Within PBE, the (11-20) surface of InGaPAs in R3m (8.3 Å film) is found to have an ionization potential of 5.10 eV.

The (1 1 0) surface of thortveitite-type magnesium pyroarsenate (slab thickness = 5.1 Å) was studied in PBEsol, where its ionization potential equals 7.68 eV.

The (11-20) surface of Al2 N1 P1 in R3m (slab thickness = 3.4 Å) was studied in HSE06, where its ionization potential equals 6.47 eV.

An ultrathin sheet of Ga2 In1 S1 Se2 in Cm (2L) was studied in PBE+D3(BJ) (remark: doubtful), where its ionization potential equals 5.59 eV.

The (010) surface of CdZnSSe in Pmc21 (21.1 Å film) was studied in r2SCAN, where its ionization potential equals 5.89 eV.

The (11-20) surface of ordered Ga0.2Al0.8P in R3m (slab thickness = 7.8 Å) was studied in SCAN, where its ionization potential equals 5.97 eV.

Within HSE06@PBE, an ultrathin sheet of arsenic(III) selenide is found to have an ionization potential of 5.59 eV.

Within PBEsol, the (11-20) surface of TlGaPAs in R3m (8.3 Å film) is found to have an ionization potential of 5.02 eV.

An ultrathin sheet of t-barium tetrafluorostannate (2L) was studied in SCAN, where its ionization potential equals 5.91 eV.

Within HSE06@PBE, an ultrathin sheet of ordered Mg0.5Zn0.5Cl2 in C2/m (2L) is found to have an ionization potential of 8.95 eV.

Within HSE06@PBE, an ultrathin sheet of ordered W0.5Mo0.5O3 in Pmn21 (1L) (remark: doubtful) is found to have an ionization potential of 9.30 eV.

The (11-20) surface of Hg1 Se1 Te1 Zn1 in R3m (slab thickness = 6.4 Å) was studied in r2SCAN, where its ionization potential equals 5.49 eV.

Within HSE06@PBE, the (0 1 0) surface of Bi1 Li2 Lu1 S4 in C2/m (slab thickness = 9.6 Å) is found to have an ionization potential of 5.45 eV.

Within PBE, an ultrathin sheet of Pt1 Se4 Sn1 in C2/m (2L) is found to have an ionization potential of 5.44 eV.

Within LDA, the (100) surface of LiGaS2 in Pmn21 (5.7 Å film) is found to have an ionization potential of 6.20 eV.

The (0 1 0) surface of Cd2 Mn1 S3 in Imm2 (slab thickness = 18.1 Å) was studied in PBE, where its ionization potential equals 5.15 eV.